rhombohedral barium fluorogermanate (R-3m), (0001) biaxial strain, ε = +1.6% by WC -> calculated minimum direct band gap 5.311 eV
InSn3 (Fm-3m) by PW91 -> density of states within about 0.2 eV of the Fermi energy 0.573 states/eV per atom
monoclinic V3Se4 (C2/m), magnetic ordering: ferromagnetic by LAK -> net spin moment 0.29 μB per atom
orthorhombic boron nitride (Fmm2) by GW (G0W0 from PBE) -> calculated energy gap 4.96 eV [measured: BN (hexagonal, P63/mmc): band gap = 6.4 eV (approximate)]
monoclinic VSnSe4 (P2/m), -3% [010] uniaxial strain by PBE+rVV10L -> calculated energy gap 0.00 eV
ScRh6C2Te2 (Pm) by rSCAN -> density of states within about 0.4 eV of the Fermi energy 0.548 states/eV per atom
tetragonal InGaAl2N4 (P-42m), [110]–[001] shear strain: +4.5% by HSE06@PBE -> calculated energy gap 3.05 eV
Y3Sc2InN6 (P3m1) by PET-OMat-S (machine-learned potential) -> Voigt–Reuss–Hill shear modulus 104.7 GPa, Young's modulus (Voigt–Reuss–Hill average) 259.0 GPa, elastic stiffness constant C11 319.7 GPa, elastic stiffness constant C12 95.49 GPa, elastic stiffness constant C13 81.16 GPa, elastic stiffness constant C33 325.0 GPa
LuMnGe2 (Cmmm) by PBE -> unit-cell parameter a 5.388 Å, b 18.35 Å, unit-cell parameter c 8.181 Å
tetragonal GeGaSbS4 (I-4m2) by PBE -> atomic volume 21.7 Å³ per atom
tetragonal Sr2HfNbO6 (P4/mmm), at a pressure of 6 GPa by r2SCAN -> unit-cell parameter a 4.034 Å, unit-cell parameter c 8.083 Å, density 6.849 g/cm3, average nearest-neighbor distance ⟨d_NN⟩ 2.176 Å, min. O–1NN distance 1.996 Å, maximum first-shell O–neighbour separation r_max 2.046 Å
trigonal PtSeTe (P3m1) by PBE+D3(BJ) -> bulk modulus K 75 GPa
La2C3 (I-43d), -1.5% uniaxial strain along [111] by PBE (remark: doubtful: the cells may differ in a second way, such as a distortion that only some of them made, so their differences needn't come from the stated change) -> unit-cell parameter a 8.818 Å, density 6.082 g/cm3, average nearest-neighbor distance ⟨d_NN⟩ 1.871 Å, ⟨ε_⊥⟩ 0.759 % [measured: unstrained La2C3 (I-43d): density = 6.079 g/cm³ (X-ray density); unstrained La2C3 (Pu2C3 type, I-43d): a = 8.818 Å]
trigonal NbVC (P3m1) by SevenNet-l3i5 (machine-learned potential) -> atomic volume 12.8 Å³ per atom
cubic K3TeF (Pm-3m), (001) biaxial strain, ε = -2.4% by PBE+D3 (remark: doubtful) -> atomic volume 27.9 Å³ per atom
tetragonal copper zinc tin selenide (I-42m), under uniaxial strain of +1.6% in the [100] direction, other dimensions fixed by r2SCAN -> strain energy E_s 1.448 meV/atom, tension-positive uniaxial stress 1.340 GPa